Computed values

rVV10 run on trigonal TaWSSe₃ (space group P3̄m1), neutral vacancy on the sulfur sublattice, 36-atom supercell, referenced to the pure elements finished: defect formation enthalpy ΔH_f = 3.7 eV
r²SCAN run on delafossite PdCoO2 (space group R-3m), neutral C interstitial, 28-atom cell, from the pure elements finished: defect formation enthalpy ΔH_f = 3.7 eV
r2SCAN+D3(BJ) run on tetragonal ordered AgIn₀.₅Ga₀.₅Te₂ (space group I4̄2m), neutral antisite gallium on the silver sublattice, 32-atom supercell, referenced to the pure elements finished: defect formation enthalpy ΔH_f = 1.1 eV
PBEsol run on CdZn2STe2 (space group C222), neutral Te-on-Cd antisite, 24-atom cell, from the pure elements finished: defect formation enthalpy ΔH_f = 1.9 eV